First-principles data

r²SCAN run on ScMg2 (P6/mmm) finished: interband imaginary permittivity ε″ at 3 eV = 5.3, interband imaginary permittivity ε″ at 5 eV = 5.0
r²SCAN+rVV10 run on KAcCdSe3 (P21/m) finished: calculated energy band gap = 2.32 eV